DFT results

DFT-PBEsol gives MgZn$_3$O$_4$ in P-43m (+3% uniaxial strain along [001]) a cell volume per atom of 11.8 Å3/atom.